Simulation summary

- ordered In₀.₅Ga₀.₅S (No. 123): LDA lowest optical-branch frequency at the BZ center (negative for an imaginary mode) 64.83 cm⁻¹